{"formula": "tetragonal Ag2HgGeTe4", "sg": "I-4", "case": "+1.5% biaxial strain in the (001) plane, other dimensions held", "xc": "r²SCAN", "remark": "doubtful: the gap is so narrow that the bands may be crossed or inverted", "calculated minimum direct energy gap [eV]": 0.027}